Simulation summary

compound & space group & system & theory & remark & result \\
\hline
TiWSSe3 & P3m1 & - & rVV10 & without LO-TO splitting & maximum zone-center phonon frequency (no LO-TO splitting) 361 cm⁻¹ \\
Co$_3$Al$_2$B$_2$ & Cmmm & - & LDA & doubtful: it includes the strain energy of another functional's geometry & E$_{form}$ -0.50 eV atom⁻¹ \\
Hf$_3$Se$_2$ & I4/mmm & - & optB88-vdW & doubtful: it includes the strain energy of another functional's geometry & E$_{form}$ -0.94 eV atom⁻¹ \\
Zr$_3$S$_4$Te$_2$ & P3m1 & (0001) in-plane biaxial strain of -2% & HSE06+D3(BJ) & - & density of states N(E) averaged over approximately E$_F$ ± 0.2 eV 0.199 states/eV per atom; E(ε) − E(0) 8.746 meV per atom; average of the two in-plane principal stresses (tension taken as positive) -3.031 GPa \\
MgHfZn & I4mm & - & HSE06 & - & elastic Debye temperature θ$_D$ 295.3 K \\
LaGaCO & R-3m & - & r2SCAN & - & E$_{form}$ -1.35 eV atom⁻¹ \\
LaZn2GaAl & Imm2 & - & PBEsol & - & E$_{form}$ -0.49 eV atom⁻¹ \\
Cu2SiCl6 & R3 & - & LDA & - & m$_e$* 0.49 m0 \\
CsRbH$_2$I$_4$ & I422 & - & vdW-DF3-opt2 & - & C$_{33}$ 11.77 GPa; C$_{44}$ 3.02 GPa; ν$_{VRH}$ 0.325; polycrystalline longitudinal sound velocity 2.054 km s⁻¹; isotropic aggregate V$_S$ 1.046 km s⁻¹; elastic Debye temperature θ$_D$ 103.3 K \\
KNa$_2$P & Pmmn & (001) in-plane biaxial strain of +0.75% & WC & - & E(ε) − E(0) 0.313 meV per atom; average of the two in-plane principal stresses (tension taken as positive) 0.237 GPa \\
HfZrTi2S8 & P3m1 & -3% uniaxial strain along [11-20], other dimensions held & rVV10 & - & computed band gap E$_g$ 0.15 eV \\
NiCo$_2$SiGe & P$\bar{6}$m2 & at a pressure of 12 GPa & PBEsol & - & mean atomic volume 11.3 Å^3/atom \\
Hf5In & P-62m & - & HSE06 & - & mean atomic volume 22.4 Å^3/atom \\
Y3SiC & Pm-3m & - & HSE06 & - & E$_{form}$ -0.59 eV atom⁻¹ \\
AgAuS & P21/m & - & r2SCAN+D3(BJ) & - & mean atomic volume 21.9 Å^3/atom \\
Ba$_2$SrCaS$_4$ & P2/m & - & LDA (VWN) & - & computed min. direct gap 2.011 eV \\